Simulation summary

[DFT (r2SCAN)] ZnCs3H5 (No. 140): ratio of bulk modulus to shear modulus = 1.54, speed of longitudinal sound waves = 2.60 km s⁻¹, shear sound velocity = 1.53 km s⁻¹, Debye sound velocity v_D = 1.70 km s⁻¹, Debye temperature (Θ_D) = 178 K, κ_ph,min = 0.39 W/m-K